DFT results

## bare tungsten(110), reaction Hf(NMe2)4 → Hf(NMe2)3* + NMe2* (Hf(NMe2)4 = tetrakis(dimethylamido)hafnium) at a full inhibitor layer of (dimethylamino)dimethyl(3,3,3-trifluoropropyl)silane (bound by SiMe2(C2H4CF3)(NMe2) → SiC6H13NF3* + CH3*; 1.3 per nm²), surface cell area 1.48 nm²
r2SCAN+rVV10 results
remark: not checked against measurements; an unconfirmed saddle; the inhibitors move aside, over an unknown barrier
transition-state energy (relative to the separated reactants): -0.42 eV
activation barrier (from the adsorbed state): 0.71 eV
shift of the transition-state energy by the inhibitor (inhibited less uninhibited surface, each at its best site): 3.16 eV

## Ru(0001) with O adatoms occupying 25% of the hcp hollow sites in a (2×2) array, full inhibitor layer of butanethiol (bound by BuSH → C4H9S* + ½ H2), 1.76 nm² supercell, coverage of 5.7 molecules/nm²
r2SCAN+rVV10 results
diameter of the widest opening once the most weakly held molecule is removed: 1.4 Å
fraction of the surface covered by the molecules' van der Waals spheres: 0.98
diameter of the widest opening: 0.7 Å
mean height of the molecules' top atoms above the surface: 6.7 Å

## SiO2(101) in the α-cristobalite phase functionalized with Si-H groups at 4.9 nm⁻², reaction Si-H* + Mo(PhEt)2 → Si-Mo(PhEt)(PhEt·H)* (Mo(PhEt)2 = bis(ethylbenzene)molybdenum), 1.63 nm² periodic slab, gas held at 10 Pa
transition-state theory on HSE06-D3(BJ)//r2SCAN+rVV10 results
remark: r2SCAN+rVV10 missed its lab check on sticking probabilities; a lower path may exist; the path runs on past a lower product; the saddle may be that of another motion; with estimated vibrations
log10 of the reverse rate constant in s⁻¹ (250 °C): 7.6

## a-Ta2O5 slab with 4.7 surface OH per nm², reaction C2H5O* + H2O → EtOH + OH* at a full inhibitor layer of ethanol (bound by EtOH + OH* → C2H5O* + H2O; 4.7 per nm²), 1.27 nm² periodic slab, gas held at 10 Pa
transition-state theory on rev-vdW-DF2//r2SCAN+rVV10 results
remark: r2SCAN+rVV10 missed its lab check on layers' densities and losses; one patch of a glass that a learned potential made; the slab has a lower form
Arrhenius activation energy of the reaction from the adsorbed state (250 °C): 0.53 eV
log10 of the rate constant of the reaction from the adsorbed state in s⁻¹ (250 °C): 7.5
log10 of the reverse rate constant in s⁻¹ (250 °C): 11.8
log10 of the reaction probability per collision (250 °C): -4.2